Simulation summary

- cubic Hf1 Se1 Te1 (1 1 0) surface (F-43m), d<sub>slab</sub> = 11.0 Å: MS2 EA 5.15 eV
- trigonal O8 P2 W1 (P-3m1): r2SCAN+rVV10 average volume per atom 11.7 Å³ per atom
- tetragonal Ge2 La2 Mg1 (P4/mbm), neutral magnesium vacancy, supercell size: 30 atoms, reference: pure elements: r2SCAN+SOC (remark: doubtful: it includes the strain energy of another functional's geometry) ΔE<sub>f</sub> 1.58 eV
- hexagonal Hf6 P1 Si2 (10-10) surface (P-62m), d<sub>slab</sub> = 12.4 Å: hybrid DFT (HSE06) calculated band gap 0.00 eV
- tetragonal Bi1 In1 (P4/nmm), arsenic dopant on a bismuth site, 1 out of 16: DFT (PBEsol) ΔE<sub>sub</sub> 0.17 eV
- orthorhombic Ni3 Pt1 (Cmmm), aluminum dopant on a platinum site, 1 out of 8: DFT (r2SCAN) ΔE<sub>sub</sub> -1.28 eV
- tetragonal Ge1 S2 (P4<sub>2</sub>/nmc), platinum dopant on a germanium site, 1 out of 8: r2SCAN+D3(BJ) (remark: doubtful) 193 nm extinction coefficient 2.002
- MgSb4Te7 (P-3m1), neutral Mg vacancy, 48-atom cell: r2SCAN+D3(BJ) mean outward relaxation of the nearest neighbours around the defect 0.028 Å, maximum displacement of a host atom from its unrelaxed position 0.347 Å
- trigonal Cd1 Co2 F6 (P-31m): DFT (PBEsol) ΔE<sub>f</sub> -1.79 eV/atom
- tetragonal Cu2 Pd1 Sc2 (1 1 0) surface (I4/mmm), d<sub>slab</sub> = 11.6 Å: DFT (r2SCAN) surface energy γ 1.37 J m⁻²
- monoclinic Ni6 Pd3 Pt1 (Pm): EAM (force field) polycrystalline transverse sound velocity 2.061 km s⁻¹, Debye temperature from elastic wave velocities 297.5 K
- monoclinic Al3 Ga1 Ge4 Se4 (Pm): rVV10 average volume per atom 25.3 Å³ per atom
- orthorhombic C3 Mo1 Si3 Ti8 (Cmcm), distant dopant pair: WC N(E) within ~0.4 eV of E<sub>F</sub> 0.577 states/eV per atom
- tetragonal Au1 Cu1 Si2 Y1 (1 0 0) surface (I-4m2), d<sub>slab</sub> = 6.1 Å: DFT (PBEsol) work function 4.37 eV
- Cs2Cu2SSe (Amm2): HSE12s calculated smallest direct gap 2.950 eV, hole effective mass (harmonic mean over directions) 0.996 m0
- BaIn2Sb (P4mm), Sn substituting for In, 1 in 16: r2SCAN+SOC N(E) within ~0.4 eV of E<sub>F</sub> 0.301 states/eV per atom